Si(001)-(2×1):H with rebonded SB steps, reaction PH3(g) + H* → PH2* + H2(g) (exchange with a surface group; the two bonds swap partners) at a surface Si atom that is rebonded to a step, 4.73 nm² surface cell by ωB97M-V//r²SCAN+rVV10 with a CCSD(T) cluster correction (remark: not checked against measurements) → E_ads of the unreacted molecule (negative = bound) -0.32 eV, reaction energy from separated reactants to separated products -0.23 eV, reaction energy excluding product desorption (separated reactants to adsorbed products) -0.30 eV, desorption energy of the gaseous product 0.08 eV
α-cristobalite SiO₂(101) terminated by 4.9 non-geminal single silanol groups per nm², reaction O-Ru(C5H5)* + N2H4 → O-Ru(NHNH2)* + CpH (co-reactant's ligand exchange; following O-H* + RuCp2 → O-Ru(C5H5)* + CpH; the grafted Ru is bonded to one O and one OH of the surface), 1.63 nm² surface cell by rev-vdW-DF2//r²SCAN+rVV10 (remark: not checked against measurements) → E_ads of the unreacted molecule (negative = bound) -1.57 eV, reaction energy from separated reactants to separated products 2.48 eV, reaction energy ΔE, separated reactants → separated products, at the most favorable site found 1.91 eV, reaction energy excluding product desorption (separated reactants to adsorbed products) -0.53 eV, desorption energy of the gaseous product 3.01 eV